Computed values

Task: estimate the DFT-HSE06 result for Cu<sub>2</sub>ZnSiSe<sub>2</sub>S<sub>2</sub> in Fmm2.
Answer: high-frequency dielectric constant 6.60, n 2.57, n<sub>max</sub> − n<sub>min</sub> 0.091, below-bandgap Fresnel reflectance 0.193 and optical polarizability 24.2 Å³ per formula unit

Q: What does DFT-HSE06 give for RuOF<sub>3</sub> in P2<sub>1</sub>2<sub>1</sub>2<sub>1</sub>?
A: The high-frequency dielectric constant is 6.30, the n is 2.51, the n<sub>max</sub> − n<sub>min</sub> is 1.359, the below-bandgap Fresnel reflectance is 0.185 and the optical polarizability is 9.19 Å³ per formula unit.

Task: estimate the DFT-HSE06 result for Cs<sub>2</sub>NiO<sub>2</sub> in I4/mmm.
Answer: high-frequency dielectric constant 3.05, n 1.75, n<sub>max</sub> − n<sub>min</sub> 0.168, below-bandgap Fresnel reflectance 0.074 and optical polarizability 12.3 Å³ per formula unit

Q: What does DFT-HSE06 give for LaFeGe<sub>2</sub>O<sub>7</sub> in P2<sub>1</sub>/c?
A: The high-frequency dielectric constant is 3.71, the n is 1.93, the n<sub>max</sub> − n<sub>min</sub> is 0.102, the below-bandgap Fresnel reflectance is 0.100 and the optical polarizability is 16.2 Å³ per formula unit.

Task: estimate the DFT-HSE06 result for Y2MoO3(SeO3)3 in P-1.
Answer: high-frequency dielectric constant 3.81, n 1.95, n<sub>max</sub> − n<sub>min</sub> 0.151, below-bandgap Fresnel reflectance 0.104 and optical polarizability 27.4 Å³ per formula unit

Q: What does r²SCAN+U give for Sr<sub>2</sub>CoNbO<sub>6</sub> in Fm-3m?
A: The high-frequency dielectric constant is 5.67, the ionic permittivity is 16.0, the n is 2.38, the n<sub>max</sub> − n<sub>min</sub> is 0.000, the below-bandgap Fresnel reflectance is 0.167 and the optical polarizability is 17.1 Å³ per formula unit.

In the lab, Ag2(NH3)4SO4 (P-421c) shows a refractive index of 1.6104 (single crystal, in the basal plane, 293 K).
Q: What does DFT-HSE06 give for Ag<sub>2</sub>(NH<sub>3</sub>)<sub>4</sub>SO<sub>4</sub> in P-42<sub>1</sub>c?
A: The high-frequency dielectric constant is 2.69, the n is 1.64, the n<sub>max</sub> − n<sub>min</sub> is 0.102, the below-bandgap Fresnel reflectance is 0.059 and the optical polarizability is 18.8 Å³ per formula unit.

In the lab, SbO2 (Pna21) shows a refractive index of 2 (cervantite, at 589 nm, single value listed).
Q: What does DFT-HSE06 give for SbO2 in Pna21?
A: The high-frequency dielectric constant is 4.59, the n is 2.14, the n<sub>max</sub> − n<sub>min</sub> is 0.117, the below-bandgap Fresnel reflectance is 0.132 and the optical polarizability is 5.09 Å³ per formula unit.

Q: What does DFT-HSE06 give for Cu<sub>3</sub>VSe<sub>2</sub>S<sub>2</sub> in Cmm2?
A: The high-frequency dielectric constant is 6.38, the n is 2.53, the n<sub>max</sub> − n<sub>min</sub> is 0.053, the below-bandgap Fresnel reflectance is 0.187 and the optical polarizability is 25.2 Å³ per formula unit.

Task: estimate the DFT-r2SCAN result for CaInF<sub>5</sub> in C2/c.
Answer: high-frequency dielectric constant 2.06, ionic permittivity 4.94, n 1.43, n<sub>max</sub> − n<sub>min</sub> 0.016, below-bandgap Fresnel reflectance 0.032 and optical polarizability 7.03 Å³ per formula unit

Q: What does DFT-r2SCAN give for Cd<sub>5</sub>(BO<sub>3</sub>)<sub>3</sub>F in Cm?
A: The high-frequency dielectric constant is 3.42, the ionic permittivity is 8.74, the n is 1.85, the n<sub>max</sub> − n<sub>min</sub> is 0.074, the below-bandgap Fresnel reflectance is 0.089 and the optical polarizability is 23.0 Å³ per formula unit.

Q: What does DFT-HSE06 give for MnSnF<sub>4</sub> in P-1?
A: The high-frequency dielectric constant is 2.93, the n is 1.71, the n<sub>max</sub> − n<sub>min</sub> is 0.072, the below-bandgap Fresnel reflectance is 0.069 and the optical polarizability is 8.19 Å³ per formula unit.